calcium antimonide (CaSb) (space group P6₃/mmc, #194) by PET-MAD-S 1.6 (machine-learned potential) => average volume per atom 32.3 Å^3/atom
intermetallic TaW₂Mo (space group P4mm, #99), neutral antisite molybdenum on the tungsten sublattice (MoW) (14-fold site), 32-atom host supercell by MS0 => electronic density of states near the Fermi level (within about 0.4 eV) 0.435 states/eV per atom
Rb₂Ag₂ZrSe₂Te₂ (space group C2, #5), rubidium-site barium (BaRb), substitution level 1/8 by hybrid DFT (HSE06) => substitution energy -0.09 eV
KTlCdSnTe₄ (space group I222, #23), (010) surface, thickness t = 12.6 Å by HSEsol => IP 6.04 eV